formula & symmetry & theory & remark & result \\
\hline
Ta$_{3}$VMoSe$_{10}$ & R3m & r²SCAN+rVV10 & - & volume magnetization μ$_{0M}$ 0.11 T; electron spin polarisation at ε$_{F}$ -22 % \\
Na5Y4Si4O16F & I-4 & r2SCAN & - & dE_g/dP 60.8 meV/GPa; computed band gap volume deformation potential -7.05 eV; computed direct band gap deformation potential ∂E$_{g}$,dir/∂ln V -7.29 eV; bulk modulus of elasticity 116 GPa \\
RbErSeS & R3m & r²SCAN+rVV10 & - & energy separation between the two highest valence bands 0.00 eV \\
BiCu(PO$_{4}$)$_{2}$ & P2$_{1}$/m & r²SCAN+U & - & D(E$_{F}$) 0.17 per eV per atom \\
Ta2TeSe2 & P21/m & r2SCAN & - & V$_{zz}$(Te) -3.62 ×10²¹ V/m²; (V$_{xx}$ − V$_{yy}$)/V$_{zz}$ at the Te site 0.76 \\
V$_{12}$Ga$_{3}$Ge & Pmmm & r2SCAN & - & net spin moment 0.34 Bohr magnetons per atom \\
BaAsH & P2$_{1}$/m & HSE06 & - & computed E$_{gap}$ 1.14 eV \\
Rb$_{2}$IrF$_{6}$ & P-3m1 & r2SCAN & - & dE_g/dP -11.3 meV/GPa; computed band gap volume deformation potential 0.33 eV; computed direct band gap deformation potential ∂E$_{g}$,dir/∂ln V 0.19 eV; relative change in magnetic moment per unit volumetric strain, (dM/M)/(dV/V) 0.03; bulk modulus of elasticity 29.4 GPa \\
Ti6Sn5 & P63/mmc & r2SCAN & - & average partial charge on titanium by Bader partitioning 0.96 e; average partial charge on tin by Bader partitioning -1.15 e \\
NbPdB & Cmcm & r2SCAN & - & elastic constant C$_{44}$ 148 GPa; elastic constant C$_{55}$ 196 GPa; elastic constant C$_{66}$ 159 GPa \\
C$_{6}$H$_{8}$CaO$_{7}$ & C2/m & r²SCAN+rVV10 & elastically unstable & elastic constant C$_{46}$ 4.6 GPa \\
CrZrTiO6 & P42nm & r²SCAN+U shifted to the HSE06 gap & - & computed energy difference ΔE (absorption onset minus band gap) 0.05 eV; energy at which direct absorption first reaches 10 per micrometre 2.11 eV; 589 nm absorption coefficient due to k-conserving transitions 9.9 per μm; ideal solar cell efficiency for a 0.5 μm thick absorber with direct absorption only 26.8 % \\